PBE+D3(BJ) run on Bi2Sb2Se3Te3 in Cm, V_{Se} (q = 0) defect (site 2 of 3), 30-atom cell, chemical potentials of the pure elements finished: ΔEf = 2.07 eV
r2SCAN run on Ti2WSSe5, sheet finished: ΔE_mix vs. isostructural 2D Ti3SSe5 and 2D W3SSe5 = 45.91 meV per atom
PBE run on wurtzite GaAs in P63mc, (11-20) surface, 12.2 Å film finished: calculated electronic band gap = 1.00 eV; vs measured: bulk GaAs (F-43m): band gap 1.43 eV (bulk)
PBEsol run on Co-Pd compound Co5Pd in R32, Fe_{Co} defect (next to 9 Co and 3 Pd), sublattice concentration 1/20 finished: density of electronic states g(E) within roughly 0.4 eV on either side of the Fermi level = 0.957 states/eV per atom, spin polarisation near the Fermi level = -59.87 %, cell spin magnetic moment = 35.37 μ_B, largest on-site spin moment = 2.562 μ_B